First-principles data

Within HSE06, a (100) slab of CdSnWO$_6$ [P4$_2$nm] (9.7 Å film) is found to have a mean nearest-neighbor separation of 1.919 Å, a distance between the top and bottom atomic planes of the slab of 9.728 Å and a minimum distance between any two atoms of 1.744 Å.